Task: estimate the DFT (r2SCAN) result for TaNb3W2Mo6 (space group Immm, no. 71).
Answer: unscreened plasma energy of free electrons 6.80 eV, least unscreened plasma energy over polarisations 6.40 eV, lowest plasmon 11.01 eV, plasmonic quality −ε1/ε2 at 633 nm 0.11, sunlight absorbed by an opaque piece 33 % and daylight through a 10 nm film 15 %

Task: estimate the DFT (r2SCAN) result for EuPb (space group P4/mmm, no. 123).
Answer: unscreened plasma energy of free electrons 4.28 eV, least unscreened plasma energy over polarisations 1.65 eV, lowest plasmon 11.98 eV, plasmonic quality −ε1/ε2 at 633 nm 0.23, sunlight absorbed by an opaque piece 41 % and daylight through a 10 nm film 34 %

Q: What does DFT (r2SCAN) give for Mg6GaSi (space group Amm2, no. 38)?
A: The unscreened plasma energy of free electrons is 5.50 eV, the least unscreened plasma energy over polarisations is 4.90 eV, the lowest plasmon is 12.67 eV, the plasmonic quality −ε1/ε2 at 633 nm is 0.45, the sunlight absorbed by an opaque piece is 27 % and the daylight through a 10 nm film is 13 %.

Task: estimate the DFT (r2SCAN) result for YPd2P2 (space group I4/mmm).
Answer: unscreened plasma energy of free electrons 4.50 eV, least unscreened plasma energy over polarisations 4.29 eV, lowest plasmon 16.15 eV, sunlight absorbed by an opaque piece 50 %, daylight through a 10 nm film 36 % and width of hyperbolic range 0.00 eV

Q: What does DFT (r2SCAN) give for SrAu2Zn2 (space group I4/mmm, no. 139)?
A: The unscreened plasma energy of free electrons is 5.94 eV, the least unscreened plasma energy over polarisations is 4.97 eV, the lowest plasmon is 10.13 eV, the plasmonic quality −ε1/ε2 at 633 nm is 1.0, the sunlight absorbed by an opaque piece is 28 % and the daylight through a 10 nm film is 28 %.

Task: estimate the DFT (r2SCAN) result for CoNi3Si2 (space group Ibam, no. 72).
Answer: unscreened plasma energy of free electrons 3.37 eV, least unscreened plasma energy over polarisations 3.21 eV, lowest plasmon 19.43 eV, sunlight absorbed by an opaque piece 45 %, daylight through a 10 nm film 22 % and width of hyperbolic range 0.00 eV

Q: What does DFT (r2SCAN) give for ScZr2In (space group I4/mmm, no. 139)?
A: The unscreened plasma energy of free electrons is 3.36 eV, the least unscreened plasma energy over polarisations is 2.19 eV, the lowest plasmon is 15.03 eV, the plasmonic quality −ε1/ε2 at 633 nm is 0.11, the sunlight absorbed by an opaque piece is 41 % and the daylight through a 10 nm film is 22 %.

Q: What does DFT (r2SCAN) give for Pt5AlSi (space group P4/mmm)?
A: The unscreened plasma energy of free electrons is 4.50 eV, the least unscreened plasma energy over polarisations is 4.37 eV, the lowest plasmon is 18.60 eV, the plasmonic quality −ε1/ε2 at 633 nm is 0.10, the sunlight absorbed by an opaque piece is 40 % and the daylight through a 10 nm film is 16 %.

Q: What does DFT (r2SCAN) give for Sc2IrPt3Ge4 (space group P-4m2, no. 115)?
A: The unscreened plasma energy of free electrons is 4.16 eV, the least unscreened plasma energy over polarisations is 4.01 eV, the lowest plasmon is 18.21 eV, the sunlight absorbed by an opaque piece is 45 %, the daylight through a 10 nm film is 24 % and the width of hyperbolic range is 0.00 eV.

Task: estimate the DFT (r2SCAN) result for V12AlAs3 (space group Pmmm, no. 47).
Answer: unscreened plasma energy of free electrons 2.63 eV, least unscreened plasma energy over polarisations 2.48 eV, lowest plasmon 20.86 eV, sunlight absorbed by an opaque piece 38 %, daylight through a 10 nm film 14 % and width of hyperbolic range 0.00 eV

Task: estimate the DFT (r2SCAN) result for Nb6CoGa2 (space group P-62m).
Answer: unscreened plasma energy of free electrons 3.38 eV, least unscreened plasma energy over polarisations 2.44 eV, lowest plasmon 19.53 eV, sunlight absorbed by an opaque piece 40 %, daylight through a 10 nm film 18 % and width of hyperbolic range 0.00 eV

Task: estimate the DFT (r2SCAN) result for Nb4SnC2N (space group P-6m2, no. 187).
Answer: unscreened plasma energy of free electrons 4.92 eV, least unscreened plasma energy over polarisations 2.87 eV, lowest plasmon 19.13 eV, sunlight absorbed by an opaque piece 41 %, daylight through a 10 nm film 23 % and width of hyperbolic range 0.00 eV